InGaZnO4 in the amorphous phase, Zn atom (bonded to 3 O; to 4 O without the defect; 2.57 Å from the defect) at interstitial H (charge -1; as a hydroxyl; nearest metals Zn at 2.1 Å, Ga at 2.4 Å, In at 2.5 Å, Zn at 2.6 Å and Zn at 2.7 Å) by HSE06 on r²SCAN geometries (remark: such values missed their lab check; a learned potential made the glass; metals trap two of the electrons, and in HSE06 such forms are almost never as stable as charge +1; includes a lasting rearrangement of the glass; the sign means little, as η is near 1) => nuclear quadrupole coupling constant C_Q of ⁶⁷Zn -15.1 MHz